* Ba2Zn3Ge5 (Ibam): r2SCAN states at the Fermi level per eV per atom of its element (Ba 5d) 0.20, states at the Fermi level per eV per atom of its element (Zn 3d) 0.013, states at the Fermi level per eV per atom of its element (Ge 4s) 0.058, states at the Fermi level per eV per atom of its element (Ge 4p) 0.35
* Sr2CuAuAs2 (P-6m2): r2SCAN states at the Fermi level per eV per atom of its element (Sr 4d) 0.017, states at the Fermi level per eV per atom of its element (Cu 3d) 0.003, states at the Fermi level per eV per atom of its element (Au 5d) 0.013, states at the Fermi level per eV per atom of its element (As 4s) 0.00, states at the Fermi level per eV per atom of its element (As 4p) 0.025
* MoCr5Si2 (P-4m2): r2SCAN states at the Fermi level per eV per atom of its element (Mo 4d) 0.47, states at the Fermi level per eV per atom of its element (Cr 3d) 0.73, states at the Fermi level per eV per atom of its element (Si 3p) 0.11
* Sr<sub>2</sub>MgNi<sub>3</sub>Ge<sub>4</sub> (P-4m2): r2SCAN states at the Fermi level per eV per atom of its element (Sr 4d) 0.37, states at the Fermi level per eV per atom of its element (Ni 3d) 0.61, states at the Fermi level per eV per atom of its element (Ge 4s) 0.036, states at the Fermi level per eV per atom of its element (Ge 4p) 0.47